Computed values

Mg$_3$Ni$_2$Zn (space group Fd$\bar{3}$m); r²SCAN; mean atomic volume: 15.5 Å³ per atom